Oxygen incorporated on the nitrogen sublattice in 2H-AlN (25% O) was studied in AM05 (remark: doubtful: the moment doesn't fit the electron count, so bands are partly filled on this k-mesh), where its total spin moment per cell equals 0.506 Bohr magnetons and its maximum local spin moment equals 0.067 Bohr magnetons.

Within HSE06 hybrid DFT, a neutral vacant indium site (site 1 of 3) in In₃Al₃PAs₅ (space group P3m1) (36-atom cell) (remark: doubtful: the moment doesn't fit the electron count, so bands are partly filled on this k-mesh) is found to have a calculated largest energy gap near the Fermi level of 0.608 eV, a calculated occupied-unoccupied gap of 0.000 eV, a total spin moment per cell of 2 Bohr magnetons and a maximum local spin moment of 0.359 Bohr magnetons.

Experiment gives the (110) surface of AlSb (F-43m) an electron affinity of 3.65 eV (single crystal, (110) face, photoelectric threshold minus gap). Within HSE06 hybrid DFT, the (110) surface of AlSb (space group F-43m) (4.4 Å film) is found to have an EA of 3.53 eV.

Within DFT (PBEsol), neutral cadmium on the lead site in Na₂CdPb (space group F4̄3m) (32-atom cell, from the pure elements) (remark: doubtful: it includes the strain energy of another functional's geometry) is found to have an E_f of 0.12 eV.

Within SevenNet-0+D3(BJ) (machine-learned potential), a tetragonal SrTiO₃(100) slab (5.6 Å film) is found to have a specific surface energy of 1.12 J/m2.

Within DFT (PBE), Ga₂Al₂PN₃ (space group Fmm2) is found to have an atomic volume of 13.2 Å3/atom.

Fluorine incorporated on the boron sublattice (site 2 of 2) in ThCr₂B₆ (space group Immm) (16.7% F) was studied in HSE06 hybrid DFT (remark: doubtful: differences from other cells or methods may come from unequal k-meshes, smearings or other settings), where its maximum local spin moment equals 1.831 Bohr magnetons.

Indium incorporated on the silicon sublattice (site 2 of 2) in LaSi₂TaO₈ (space group I4̄m2) (1 in 6) was studied in AM05 (remark: doubtful: it includes the strain energy of another functional's geometry), where its ΔE_sub equals 4.96 eV.